Computed values

formula	space group	case	theory	remark	result
H-containing amorphous SiBCN (8 at.% H, simulated as Si₂₈B₂₄N₅₄C₈H₁₀)	-	one CO2 molecule, at one cell's lowest site, centred 2.78 Å from the nearest atom of the undisturbed glass, closest contact O to H 2.21 Å	rev-vdW-DF2 on r²SCAN+rVV10 geometries	not checked against measurements; the glass is a bond-switching model; for the intact gas, which may also react with the glass	solution energy (from the free gas, negative if bound) -0.49 eV
Si₂₈B₆P₄O₇₅ model of BPSG with three B and two P for every 14 Si	-	one H2 molecule, at one cell's lowest site, centred 2.86 Å from the nearest atom of the undisturbed glass, closest contact H to B 2.84 Å	PBE0-D3(BJ) on r²SCAN+rVV10 geometries	not checked against measurements; the glass is a bond-switching model	solution energy (from the free gas, negative if bound) -0.15 eV
titanium disilicide (TiSi₂)	Fddd, orthorhombic	Au-for-Ti substitution (AuTi), rich limits set by the pure elements or spontaneous vacancies, ignoring other compounds	RPBE on r²SCAN geometries	not checked against measurements	solution energy (Ti-rich, Au from bulk Au) 2.94 eV; solution energy (Si-rich, Au from bulk Au) 1.39 eV
Pd atom dissolved interstitially in amorphous Ru₅₀Ta₅₀	-	relaxed from the largest voids, mean over sites	r2SCAN	not checked against measurements; a learned potential made the glass	solution energy (against bulk Pd) 0.21 eV
scandium trialuminide (Al₃Sc)	Pm3̄m, cubic	C at an interstitial site (Cᵢ), most stable site, C next to 4 Al and 2 Sc, C taken from diamond	r2SCAN	not checked against measurements	solution energy (without zero-point energy) 0.94 eV
molybdenum mononitride (MoN)	Pnma, orthorhombic	Ag-for-Mo substitution (AgMo)	optB86b-vdW on r²SCAN geometries	not checked against measurements; the perfect host can distort, which makes this less sure	solution energy (against bulk Ag and bulk Mo) 3.72 eV
WC	P-6m2	Mn on C's site	r2SCAN	not checked against measurements	solution energy (against bulk Mn and diamond) 5.68 eV
ruthenium monosilicide (RuSi)	Pm3̄m, cubic	C at an interstitial site (Cᵢ), most stable site, C next to 2 Si and 4 Ru, C taken from CH4 with release of H2	r²SCAN+rVV10 on rescaled r²SCAN geometries	not checked against measurements	solution energy (without zero-point energy) 4.80 eV; solution energy (with zero-point energy from r2SCAN) 4.26 eV
tantalum nitride (TaN)	P6̄m2, hexagonal	Al at an interstitial site (Alᵢ)	optB86b-vdW on r²SCAN geometries	not checked against measurements	solution energy (against bulk Al) 9.29 eV
nickel monosilicide (NiSi)	Pnma, orthorhombic	H at an interstitial site (Hᵢ), most stable site, H taken from H2 gas	RPBE on rescaled r²SCAN geometries	not checked against measurements	solution energy (without zero-point energy) 1.10 eV; solution energy (with zero-point energy from r2SCAN) 1.13 eV
TiSi	Pnma	interstitial B, most stable site, B next to 2 Si and 4 Ti, B taken from B2H6 with release of H2	RPBE on rescaled r²SCAN geometries	not checked against measurements	solution energy (without zero-point energy) 1.47 eV; solution energy (with zero-point energy from r2SCAN) 1.16 eV
interstitial Cu atom in amorphous hydrogenated silicon carbonitride, a-SiCN:H, containing 21 at.% H	-	charge -1, Fermi level at mid-gap, mean over cells' lowest sites	PBEsol on r²SCAN geometries	not checked against measurements; the glass is a bond-switching model; the guest binds to a flaw of the glass in some cells; the glass settled further in some cells	solution energy (against bulk Cu) 0.85 eV; solution energy (against a free Cu atom) -3.23 eV
amorphous phase of Si₄O₅N₂	-	one HCl molecule, at one cell's lowest site, centred 2.81 Å from the nearest atom of the undisturbed glass, closest contact H to O 1.69 Å	PBE0-D3(BJ) on r²SCAN+rVV10 geometries	not checked against measurements; a learned potential made the glass; for the intact gas, which may also react with the glass	solution energy (from the free gas, negative if bound) -0.21 eV
OsAl	Pm-3m	F trapped at a vacancy of Al, F next to 2 Al, one Os atom moved from its own site to a site of Al, including the vacancy's formation, F taken from F2 gas, removed Al referred to the pure element	PBEsol on rescaled r²SCAN geometries	not checked against measurements	solution energy (without zero-point energy) 1.14 eV; solution energy (with zero-point energy from r2SCAN) 1.14 eV
amorphous phase of HfSiO₄	-	one Ar atom, at one cell's lowest site, centred 3.32 Å from the nearest atom of the undisturbed glass, closest contact Ar to O 3.37 Å	r²SCAN on r²SCAN+rVV10 geometries	not checked against measurements; a learned potential made the glass	solution energy (from the free gas, negative if bound) -0.10 eV
NbC	Fm-3m	Al on Nb's site	optB86b-vdW on r²SCAN geometries	not checked against measurements	solution energy (against bulk Al and bulk Nb) 1.87 eV